Q: What does B3LYP-D4/C-PCM give for the first transition state in the aqueous oxidation of the Ge-H bond of Ge(GeH3)2F-H (a cluster model of germanium) by H2O2 (3 further explicit waters, etchant at 1 mol/L, multistep oxidation; at this point: Ge-O forms and 2 H transfers)?
A: The Ge–H distance to the leaving group is 1.542 Å, the imaginary frequency magnitude is 445 cm^-1, the interatomic distance r(Ge-O) for the developing bond is 2.057 Å and the angle between the forming bond and the leaving-group bond is 88 deg.

Task: estimate the CCSD(T)//ωB97X-D3(BJ) result for the gas-phase dissociative electron attachment e⁻ + ZrCpH → ZrH + Cp⁻ (remark: not checked against measurements; a ground state's spin is unsure).
Answer: thermochemical onset at 0 K 3.14 eV

Q: What does r2SCAN-D4/SMD//B3LYP-D4 give for Cl⁻ attack on a WO2(OH)-OWO2OH cluster representing WO3 with W–O bond rupture in aqueous medium (3 additional explicit waters, etchant concentration 1 mol/L, via initial coordination of the entering group to the metal) (remark: this method missed its lab check; includes the metal's uptake of water; the metal may hold too few waters; forms with a further bridge, which can be much lower, were left out)?
A: The G(reactant complex) − G(separated reactants) at 25 °C is -35.9 kJ mol⁻¹, the Gibbs energy of activation Δ‡G for TS1 measured from the isolated reactants (formation of the W-Cl bond, 25 °C) is -16.8 kJ mol⁻¹, the relative Gibbs energy of intermediate 1 (bond intact, new group other than H2O on the metal center, 25 °C, separated reactants = 0) is -43.1 kJ mol⁻¹, the relative Gibbs energy of TS2 (hydrogen transfer, 25 °C, separated reactants as zero) is -15.9 kJ mol⁻¹, the second-intermediate free energy referenced to the free reactants (bond not yet broken, entering group other than water bonded to the metal, 25 °C) is -12.7 kJ mol⁻¹ and the ΔG(separated reactants → W-O cleavage TS3) at 25 °C is -5.0 kJ mol⁻¹.

Task: estimate the rev-vdW-DF2 result for scission of SiH2N(CH3)2* into SiHN(CH3)2* and H* on Si-terminated MnP-type RhSi(011) (cell axes ordered b < a < c) (remark: not checked against measurements).
Answer: ΔE_rxn (species adsorbed separately) 0.06 eV

Task: estimate the r²SCAN result for wurtzite ZnO with Sr on 8.33% of the cation sites (stress-free, one quasi-random Zn44Sr4O48 cell) (remark: not checked against measurements).
Answer: piezoelectrically stiffened longitudinal sound velocity along the c axis 6.13 km/s

Task: estimate the ωB97M-V//ωB97X-D3(BJ) result for the gas-phase dissociation Ir(Me-amd)(cod)⁺ → Ir(cod)⁺ + Me-amd (Me-amd: N,N'-dimethylacetamidinato, cod: 1,5-cyclooctadiene) (remark: not checked against measurements).
Answer: ΔE of dissociation at 0 K 4.30 eV

Task: estimate the HSE06 result for substitutional Mg on the Zn site in IGZO (space group R3m) (ordered approximant, zero net defect charge).
Answer: shortest Mg–O distance around Mg (×3) 1.99 Å, Mg–O stretching force constant for the 3 nearest O neighbors 5.4 eV/Å², interatomic distance r(Mg–O) to the 4th closest O atom 2.00 Å, Mg–O stretching force constant for the 4th nearest O atom 4.4 eV/Å², interatomic distance r(Mg–O) to the 5th closest O atom 2.39 Å and Mg–O stretching force constant for the 5th nearest O atom -1.3 eV/Å²

Task: estimate the r2SCAN+rVV10//rev-vdW-DF2 result for the reaction MoNF3* → MoF3* + N* on Mo/N-terminated β-Mo2N(001) (remark: the same calculation in rev-vdW-DF2 missed its lab check).
Answer: activation barrier relative to the adsorbed reactant 2.11 eV

Task: estimate the HSE06-D3(BJ)//r2SCAN+rVV10 with a CCSD(T) cluster correction result for the reaction CH3* + H* → CH4(g) (recombinative desorption) at two neighbouring rebonded atoms at a step's foot (Ge-CH3 and Ge-H) on otherwise Cl-covered Si(001)-2×1 with rebonded SB steps (4.73 nm² cell) (remark: not checked against measurements; a state with two lone dangling bonds may have a lower, spin-polarized form).
Answer: reaction energy ΔE before by-product desorption, products adsorbed 1.39 eV

Q: What does RPBE + Boltzmann transport with electron-phonon scattering give for AuCu3-type Ga3Lu (remark: the same calculation in r2SCAN missed its lab check)?
A: The phonon contribution to the electrical resistivity at 295 K is 14.2 μΩ·cm and the λ_mfp at 295 K, from ρλ/ρe-ph is 6.66 nm.

Task: estimate the B2GP-PLYP-D3(BJ)//ωB97X-D3(BJ) result for the gas-phase ion-pair formation e⁻ + GaCl3(NCMe) → GaCl2(NCMe)⁺ + Cl⁻ + e⁻ (NCMe: acetonitrile) (remark: not checked against measurements).
Answer: thermochemical onset at 0 K 7.21 eV

Task: estimate the LAK on r2SCAN geometries result for an O atom (bonded to 3 In; 2.91 Å from the defect) at an O vacancy holding one H (charge -1; as H on metal; the missing O was bonded to 3 In; nearest metals In at 1.5 Å, In at 2.1 Å, In at 2.4 Å, Zn at 2.4 Å and In at 3.6 Å) in In-Zn-O in the amorphous phase (In:Zn at. ratio 2:1) (remark: such values missed their lab check; a learned potential made the glass; it may ionize in a larger cell; metals trap two of the electrons, and in HSE06 such forms are almost never as stable as charge +1; includes a lasting rearrangement of the glass).
Answer: ¹⁷O QCC (C_Q) 4.99 MHz

Q: What does rev-vdW-DF2//r2SCAN+rVV10 give for the reaction 1/2 S2(g) → S(surface) on initially unpassivated aluminum (110) surface with sulfur adsorbed to an areal density of 2.2 atoms/nm² (cell area 0.90 nm²) (remark: r2SCAN+rVV10 missed its lab check)?
A: The coverage-averaged reaction energy, 0 → this coverage is -2.43 eV and the mean energy change of the reaction on going from 1.1 nm⁻² to this coverage is -2.43 eV.

Q: What does r2SCAN+rVV10 give for a fully strained (unrelaxed in-plane) epitaxial Cu layer on Ni(100)?
A: The ε∥ vs. own fcc (100) (+ tensile, − compressive) is -2.7 %.

Task: estimate the r2SCAN-D4//ωB97X-D3(BJ) result for the gas-phase dissociative electron attachment e⁻ + SbMe2(SMe) → SbMe(SMe) + CH3⁻ (remark: not checked against measurements).
Answer: thermochemical onset at 0 K 2.29 eV

Q: What does TASK give for V_O with added H near the a-HfO2/a-InGa3Zn2O8 interface (1.0 angstroms inside the HfO2 (amorphous) from interface 1) (remark: one site in one model; the passivant doesn't stay bonded at the defect; includes a wider rearrangement of the stack; the same calculation in HSE06 missed its lab check)?
A: The E(+3/+1) − EV, with EV of amorphous InGa3Zn2O8 is 2.30 eV.

Q: What does rev-vdW-DF2//r2SCAN+rVV10 give for the reaction HfCl4 → HfCl3* + Cl* on TiC (100), bare (supercell area of 1.21 nm²) (remark: not checked against measurements)?
A: The reaction energy to the adsorbed products, relative to the separated reactants is -1.04 eV.

Task: estimate the transition-state theory on rev-vdW-DF2//r2SCAN+rVV10 result for the reaction O-H* + Hf(OiPr)4 → O-Hf(OiPr)3* + iPrOH (Hf(OiPr)4 = tetraisopropoxohafnium) at a full inhibitor layer of acetic acid (bound by AcOH + OH* → C2H3O2* + H2O; 3.4 per nm²), less one molecule per cell, on a-SiO2 (4.1 OH/nm²) (1.45 nm² supercell, gas pressure 10 Pa) (remark: not checked against measurements; an unconfirmed saddle; one patch of a glass that a learned potential made; the separated products may be too high; the slab has a lower form; with estimated vibrations).
Answer: log10 of the net turnover frequency in s⁻¹ at 150 °C, neglecting competing reactions 4.1, log10 of the net turnover frequency in s⁻¹ at 250 °C, neglecting competing reactions 3.3 and log10 of the net turnover frequency in s⁻¹ at 350 °C, neglecting competing reactions 2.1

Task: estimate the r2SCAN+rVV10//rev-vdW-DF2 result for the reaction SiH2Cl2* → SiHCl2* + H* on Si-terminated CoSi2(111) precovered with 6.3 CH2CHCH2 per nm² (1.12 nm² cell) (remark: not checked against measurements; the surface itself rearranges; an adsorbed state may be short-lived; the search may have missed a lower arrangement of the layer).
Answer: ΔE_rxn (species adsorbed separately) 1.29 eV

Q: What does r2SCAN+rVV10 give for tetragonal (P42/nmc) Hf0.5Zr0.5O2 with Gd on 18.8% of the cation sites and compensating vacancies on 4.69% of the O sites (stress-free, one quasi-random Hf13Zr13Gd6O61 cell) (remark: not checked against measurements; the tetragonal cell is distorted, and is tetragonal only on average; nearer to cubic than to tetragonal)?
A: The bulk modulus (Voigt–Reuss–Hill average) is 207 GPa and the Hill average of the shear modulus, μH is 86 GPa.

Task: estimate the r²SCAN result for a Ga atom (bonded to 5 O; 3.37 Å from the defect) at interstitial H (charge -1; as H on metal; nearest metals In at 1.9 Å, In at 2.3 Å, In at 2.7 Å, In at 3.2 Å and Ga at 3.4 Å) in In-Ga-O in the amorphous phase (In:Ga at. ratio 1:1) (remark: such values missed their lab check; a learned potential made the glass; usually not the lowest form at this charge).
Answer: ⁷¹Ga quadrupole coupling constant (C_Q) -11.0 MHz and quadrupolar asymmetry 0.76

Q: What does LAK on r2SCAN geometries give for an O atom (bonded to 2 Ga and 1 Zn; to 1 In, 1 Ga and 1 Zn without the defect; 2.31 Å from the defect) at interstitial H (charge -1; as H on metal; nearest metals In at 1.7 Å, Zn at 1.9 Å, Ga at 2.3 Å, Ga at 2.9 Å and In at 3.3 Å) in amorphous phase of In-Ga-Zn-O with 1:3:2 cation stoichiometry (remark: such values missed their lab check; a learned potential made the glass; usually not the lowest form at this charge)?
A: The ¹⁷O QCC (C_Q) is 3.24 MHz.

Q: What does RPBE//rev-vdW-DF2 give for the reaction Ru(tmm)(CO)3(g) + 4 (CH3)2NNH2(g) → Ru(s) + 4 CH3NCH2(g) + 4 HCN(g) + 3 CO(g) + 7 H2(g) (tmm: trimethylenemethane) (remark: this method missed its lab check, putting depositions too far uphill)?
A: The ZPE-uncorrected reaction energy (electronic energies only) is 7.78 eV, the Gibbs free energy of reaction at 200 °C and 1 bar partial pressure of each gas is -3.34 eV, the Gibbs free energy of reaction at 300 °C and 1 bar partial pressure of each gas is -5.21 eV and the Gibbs free energy of reaction at 400 °C and 1 bar partial pressure of each gas is -7.10 eV.

Task: estimate the r2SCAN+rVV10 result for a P4mm PbZr0.5Ti0.5O3(001) slab between two MoO2-terminated SrMoO3(001) electrodes held at the same potential (17 cation planes thick, ending in PbO, ordered alloy, cubic perovskite SrMoO3 strained to fit the film, abrupt single-domain model) (remark: not checked against measurements; carriers spilled into the film in r2SCAN+rVV10, so barriers and fields reflect a pinned band edge, not the interface).
Answer: mid-film out-of-plane polarization as a fraction of the bulk value 91 %